First-principles data

hybrid DFT (HSE06) predicts that the (101) facet of Ti2Ni2GaSb (I-42d, no. 122) (outermost layer a half-occupied layer of Ni, subsurface TiSb, Ni and TiGa, from the bulk band edges) has a CBM depth below vacuum of 3.85 eV. hybrid DFT (HSE06) predicts that a P dopant on a S site (PS) in anorpiment (arsenic trisulfide) (crystallographic site 2i, (x, y, z) = (0.31, 0.78, 0.62)) has an ε(0/+) − Ev of 1.06 eV, an Ec − ε(0/+) of 1.58 eV, an ε(-/0) − Ev of 1.23 eV and an Ec − ε(-/0) of 1.40 eV. hybrid DFT (HSE06) predicts that the (110) facet of K3FeO3 (C2/m, no. 12) (outermost layer O, subsurface K, from the bulk band edges) has an ionization potential (IP) of 3.86 eV. DFT (r2SCAN) predicts that the (10-11) surface of Nb2GaC (R3m) (ending in Nb over C and, on the other side, ending in Nb over Ga) has an avg. surface energy γs of 2.66 J/m2 and an isotropic part of the mean tensile surface stress of 1.2 N/m. hybrid DFT (HSE06) gives a pair made of a substitutional Al impurity and a substitutional Ga impurity (AlSi–GaSi) in silicon-I a net spin moment at charge 0 of 0 μ_B, a net spin moment at charge -1 of 1 μ_B and a net spin moment at charge -2 of 0 μ_B. DFT (r2SCAN) gives the (010) facet of Y3Pd3InAl2 (Amm2, no. 38) (outermost layer Al, subsurface YPdIn) an E_vac − EF of 4.07 eV. r2SCAN+rVV10 predicts that the (10-11) facet of Hg5TeSe4 (P3m1, no. 156) (outermost layer Te, subsurface Hg, Te and Hg) has an E_vac − EF of 5.12 eV. hybrid DFT (HSE06) gives the (110) surface of Ga2TeSe2 (I41md) (ending in half a plane of Se over Ga, from the bulk band edges) a CBM depth below vacuum of 3.35 eV. DFT (r2SCAN) predicts that the (10-11) facet of Sr6Nb7O21 (R-3, no. 148) (outermost layer NbO2, subsurface SrO, NbO2, SrO, NbO2 and SrO) has an E_vac − EF of 2.68 eV. hybrid DFT (HSE06) gives the (110) facet of Ag2InGaSe4 (I-4, no. 82) (outermost layer AgGaSe2, subsurface Se, from the bulk band edges) an ionization potential (IP) of 6.04 eV. r2SCAN on a learned potential's paths predicts that V_Si migration in C11b molybdenum disilicide (path: the easiest) has a migration energy barrier of 0.62 eV. DFT (r2SCAN) gives the (001) facet of Zr8C3N2 (C2/m, no. 12) (outermost layer 4 Zr, subsurface C2N2 and, on the other side, outermost layer C, subsurface 4 Zr) an avg. surface energy γs of 2.30 J/m2 and an isotropic part of the mean tensile surface stress of 1.4 N/m.